First-principles data

Crystal, Space group, Case, Method, Remark, Result
Ga7S10, #155, "Ga–S antisite pair, charge: 0", r²SCAN, "ends as another defect, in which an exchanged atom lies far from the site that it was given", energy to exchange two nearby atoms 3.16 eV
rubidium lithium molybdate (RbLiMoO4), #9, -, r²SCAN, -, rms displacement along one axis at 0 K (Rb) 0.056 Å; rms displacement along one axis at 0 K (Li) 0.082 Å; rms displacement along one axis at 0 K (Mo) 0.041 Å; rms displacement along one axis at 0 K (O) 0.073 Å
C17H14AuClN2, #2, Mössbauer signal from 197Au nuclei, r2SCAN+rVV10, -, quadrupole splitting (Au) -6.96 mm/s; field gradient Vzz (Au) -65.6 ×10²¹ V/m²; field gradient's asymmetry (Au) 0.04
Mg8Au6Al, #148, -, r²SCAN, -, field gradient Vzz (Au) -10.4 ×10²¹ V/m²; field gradient's asymmetry (Au) 0.04; quadrupole coupling size (Au) 137 MHz; highest NQR line (Au) 68.5 MHz
BaSrO2, #166, K_Ba defect, r2SCAN with HSE06 band edges, -, emission width at 300 K (electron capture at charge 0) 0.50 eV
Sr2V(BO3)2, #166, -, r2SCAN + spin-orbit coupling, -, "orbital moments (spins along [0.50 1 −0.08], V) -0.025 μB"
TlAuI6, #2, Mössbauer signal from 197Au nuclei, r2SCAN+rVV10, -, quadrupole splitting (Au) 1.04 mm/s; field gradient Vzz (Au) 9.53 ×10²¹ V/m²; field gradient's asymmetry (Au) 0.43
ScRhPdPt, #47, -, r²SCAN, -, field gradient Vzz (Pt) -11.7 ×10²¹ V/m²; field gradient's asymmetry (Pt) 0.08